Computed values

[ωB97M-V//r2SCAN+rVV10] hydroxylated m-HfO2(-111) (2.3 terminal OH/nm², 2.3 bridging OH/nm²), inhibitor layer of (dimethylamino)trimethylsilane (bound by SiMe3(NMe2) + H* → SiC3H9* + C2H7N), 1.31 nm² supercell (remark: r2SCAN+rVV10 missed its lab check on layers' densities and losses): coverage-dependent reaction energy per added molecule (0 to 0.8 molecules per nm²) = -1.12 eV
[r2SCAN+rVV10] bare TiN(100), reaction [C6H5O]* + MoCl5 → Cl* + [C6H5O]MoCl4 at a full inhibitor layer of phenol (bound by phenol → C6H5O* + ½ H2; 5.6 per nm²), 1.78 nm² cell (remark: not checked against measurements; from a constrained structure, not a true saddle): energy of the transition state with respect to the separated reactants = 4.92 eV
[transition-state theory on rev-vdW-DF2//r2SCAN+rVV10] amorphous SiO2 with 4.1×10¹⁴ OH/cm², H2 adsorbed on a full inhibitor layer of butyl(dimethylamino)dimethylsilane (bound by SiMe2(nBu)(NMe2) + H* → SiC6H15* + C2H7N; 2.1 per nm²), A = 1.45 nm², P = 10 Pa (remark: r2SCAN+rVV10 missed its lab check on layers' densities and losses; one patch of a glass that a learned potential made; the slab has a lower form): common logarithm of the fraction of sites occupied by the intact molecule at equilibrium at 250 °C, disregarding reactions = -9.7